First-principles data

## CeO$_2$ (111) on top of Y$_3$TaO$_7$ (110)
r2SCAN+rVV10 with HSE06 band edges results
valence band step from Y$_3$TaO$_7$ to CeO$_2$: 0.0895 eV
conduction band step from Y$_3$TaO$_7$ to CeO$_2$: -1.50 eV

## Ag3O (P-31m)
r²SCAN results
elastic shear modulus: 31 GPa
Young modulus: 86 GPa

## Ba$_6$BiP$_3$ (P2$_1$/m, monoclinic)
HSE06 results
computed bandgap energy: 1.0 eV

## 4H-SiC/a-GaScO$_3$ interface
r²SCAN results
remark: a learned potential made the glass
gate dielectric density: 4.23 g cm⁻³
high-frequency dielectric constant of the insulator: 3.67

## CdZn$_3$Se$_4$ (P-43m, cubic)
r2SCAN+rVV10 results
r2SCAN+rVV10 work of adhesion W$_{ad}$ with Ag(001): 0.91 J/m2
interfacial energy γ with the silver (001) surface calculated using r2SCAN+rVV10: 1.01 J/m2
r2SCAN+rVV10 wetting ratio with Ag(001): 0.36

## Ag (111) deposited on CaCO$_3$ (10−14)
r2SCAN+rVV10 with HSE06 band edges results
Schottky barrier Φ$_n$: 3.66 eV

## Ge/Al$_{0.25}$Ga$_{0.75}$As heterojunction, strained to Ge (110)
HSE06 with spin–orbit coupling results
remark: this method failed a lab check: barrier for electrons
conduction band step from Ge to Al$_{0.25}$Ga$_{0.75}$As: 0.172 eV

## VN (100)/HoTl (100) junction
r2SCAN+rVV10 results
work of separation (WoS): 2.76 J/m2
shortest interatomic distance across the interface: 2.24 Å
contact potential across the interface: 0.122 eV

## tetragonal GeO$_2$ (100)/AuBr (001) junction
r2SCAN+rVV10 results
work of separation (WoS): 0.186 J/m2
shortest interatomic distance across the interface: 3.25 Å
interface dipole barrier: 0.576 eV

## InGaAs$_2$ (001) [zincblende (100)] on top of SrSnO$_3$ (010)
r2SCAN+rVV10 with HSE06 band edges results
valence band step from SrSnO$_3$ to InGaAs$_2$: 1.95 eV
conduction band step from SrSnO$_3$ to InGaAs$_2$: -1.07 eV

## P-3m1 HfSe2(0001) on P63/mmc WSe2(0001)
r2SCAN+rVV10 with HSE06 band edges results
valence band step from WSe$_2$ to HfSe$_2$: -0.727 eV
conduction band step from WSe$_2$ to HfSe$_2$: -1.14 eV

## SrSnO$_3$/PbHfO$_3$ heterojunction, strained to PbHfO$_3$ (001)
a dielectric-dependent hybrid with spin–orbit coupling results
remark: this method failed a lab check: barrier for electrons
conduction band step from SrSnO$_3$ to PbHfO$_3$: 0.819 eV

## Fm-3m Ca(100) on I41/a BaWO4(001)
r2SCAN+rVV10 results
shortest interatomic distance across the interface: 2.29 Å
interface dipole barrier: 0.401 eV

## Ru (0001) deposited on corundum-type Ga$_2$O$_3$ (01−12)
r2SCAN+rVV10 results
remark: this method failed a lab check: a work of adhesion's change between two substrates
interfacial cleavage energy: 1.95 J/m2
W$_{adh}$ (upper limit 2 × metal surface energy): 1.95 J/m2
contact angle: 113 deg

## AgAuF$_4$ (100)/SrN$_2$O$_6$ (100) junction, coincidence cell 2
r2SCAN+rVV10 results
work of separation (WoS): 0.427 J/m2
shortest interatomic distance across the interface: 2.34 Å
interface dipole barrier: -0.355 eV

## rosiaite-type strontium metaantimonate
r²SCAN results
magnetic moment: 0.0 Bohr magnetons per atom

## Ba$_2$TiSi$_2$O$_8$ (100) on top of Cs$_2$S (001)
r2SCAN+rVV10 with HSE06 band edges results
valence band step from Cs$_2$S to Ba$_2$TiSi$_2$O$_8$: -3.88 eV
conduction band step from Cs$_2$S to Ba$_2$TiSi$_2$O$_8$: -1.23 eV

## GeI$_2$/GeH bilayer
r2SCAN+rVV10 results
binding energy between the layers: 7.44 meV/Å²
van der Waals gap: 2.88 Å
interfacial dipole step ΔV: -0.0376 eV

## Y$_6$Cu$_2$In (Immm, orthorhombic)
r²SCAN results
work of adhesion to the (001) face of MgO calculated with the r²SCAN meta-GGA: 0.68 J/m2

## HoAs (100)/Y$_2$SiO$_5$ (10-1) junction
r2SCAN+rVV10 results
remark: this method failed a lab check: work of separation
work of separation (WoS): 1.05 J/m2

## MgTe (10-10)/MgGeO$_3$ (110) junction
r2SCAN+rVV10 results
work of separation (WoS): 0.699 J/m2
shortest interatomic distance across the interface: 1.96 Å
interface dipole barrier: 1.10 eV

## CaMoO$_4$ (001)/Cu$_2$ZnSnS$_4$ (100) junction
r2SCAN+rVV10 results
shortest interatomic distance across the interface: 1.94 Å

## Pt (100)/RuS$_2$ (100) junction
r2SCAN+rVV10 results
remark: this method failed a lab check: work of separation
work of separation (WoS): 2.85 J/m2

## NbSe$_3$ (001)/Al$_2$TiO$_5$ (010) contact
r2SCAN+rVV10 with HSE06 band edges results
remark: this method failed a lab check: a barrier's change between two metals on one substrate
Schottky barrier Φ$_n$: 0.466 eV
Schottky barrier Φ$_p$: 4.26 eV